We ran sX-LDA on Ge3AsP2 (C2/m, no. 12) and found that its calculated direct band gap is 0.971 eV.
We ran LDA on the TiCrIrZn(110) surface (F-43m, no. 216) (4.3 Å thick layer) and found that its WF is 4.54 eV.
When Ti3Si4C7 (R3m) is calculated with HSE06, the calculated largest energy gap near the Fermi level is 1.512 eV and the calculated HOMO-LUMO gap is 1.512 eV.
We ran r2SCAN on the point defect Va_Al^{×} (site 1 of 5) in ordered In1.5Al2.5N3P (P3m1, no. 156) (pure-element reservoirs, 64-atom supercell) and found that its energy of formation is 5.55 eV.
We ran HSE06+D3 on a two-dimensional (2D) nanosheet of MgSb2F8 (C2/m, no. 12) (2 ML) and found that its electron affinity (EA) is 1.22 eV.
We ran PBEsol on the CaNiAsN(100) surface (P4/nmm, no. 129) (5.5 Å thick layer) and found that its density of states within about 0.2 eV of the Fermi energy is 0.374 states/eV per atom.
We ran HSE06+D3(BJ) on In7GaTe2Se6 (Pm) and found that its calculated largest energy gap near the Fermi level is 0.902 eV and its calculated HOMO-LUMO gap is 0.902 eV.
When a neutral Sc vacancy (14-fold site) in Sc3RuPt2 (P4/mmm) (24-atom cell) is calculated with LDA (remark: doubtful), the density of states within about 0.4 eV of the Fermi energy is 0.400 states/eV per atom.
When the point defect Y_Al^{×} in Y3PtAl3Si2 (P-62m, no. 189) (pure-element reservoirs, 27-atom supercell) is calculated with HSE06 (remark: doubtful: it includes the strain energy of another functional's geometry), the energy of formation is 1.42 eV.
We ran HSE06 on RhCo8 (I4/mmm, no. 139) and found that its net spin moment is 1.80 μB per atom.
We ran MACE-MPA-0 (machine-learned potential) on the ordered GeS0.4Se0.4Te0.2(010) surface (Cm, no. 8) (3.9 Å thick layer) and found that its γ_surf is 0.17 J/m2.
When the point defect Bi_Si (site 1 of 3) in breyite (monocalcium silicate) (P-1, no. 2) (1 out of 6) is calculated with HSE06, the ΔE_sub is 8.35 eV.
We ran HISS on the SrAs(100) surface (Immm, no. 71) (6.9 Å thick layer) and found that its calculated direct band gap is 0.708 eV.
We ran HSE06+D3 on BiSb5SeTe8 (Cm, no. 8) and found that its cell volume per atom is 32.2 Å^3/atom.
We ran vdW-DF-C09 on L12 VCo3 and found that its density of states within about 0.4 eV of the Fermi energy is 1.021 states/eV per atom.
We ran PBEsol+D3 on a neutral Al-on-As antisite (next to 1 Al and 3 B) in GaAl2BAs4 (R3m) (32-atom cell) (remark: doubtful: the moment doesn't fit the electron count, so bands are partly filled on this k-mesh) and found that its total spin moment per cell is 1.479 μB and its maximum local spin moment is 0.102 μB.
When a two-dimensional (2D) nanosheet of ZrSn4S2Se8 (Cm, no. 8) (1 monolayer) is calculated with optB88-vdW, the electron affinity (EA) is 5.77 eV.
When the Ag2Cu3(001) surface (P4/nmm, no. 129) (16.4 Å thick layer) is calculated with r2SCAN, the density of states within about 0.2 eV of the Fermi energy is 0.286 states/eV per atom.
When Y2SiS (I4_1/amd, no. 141) is calculated with PET-OMAD-S (machine-learned potential), the cell volume per atom is 22.3 Å^3/atom.
We ran r2SCAN+rVV10 on the point defect In_P^{×} (site 2 of 3) in ordered InP0.5As0.5 (Pm, no. 6) (pure-element reservoirs, 24-atom supercell) (remark: doubtful: it includes the strain energy of another functional's geometry) and found that its energy of formation is 2.23 eV.
When Ti2TaRh3 (P4/mmm, no. 123) is calculated with BEEF-vdW (remark: doubtful: it includes the strain energy of another functional's geometry), the ΔEf is -0.63 eV/atom.
We ran PBEsol+DMFT on the point defect Cs_Ba in BaCrS2 (P4/nmm, no. 129) (1 out of 8) and found that its largest lasting magnetic moment of any d shell in the paramagnetic regime is 3.782 μB and its largest unscreened (instantaneous) d-shell local moment is 3.904 μB.
We ran PET-OMat-S (machine-learned potential) on Cu2AlGaBr8 (C2) and found that its ΔEf is -0.91 eV/atom.
When the WCoGe(10-10) surface (P-62m, no. 189) (10.4 Å thick layer) is calculated with MACE-MPA-0 (machine-learned potential) (remark: doubtful: the cells may differ in a second way, such as a distortion that only some of them made, so their differences needn't come from the stated change), the γ_surf is 2.45 J/m2.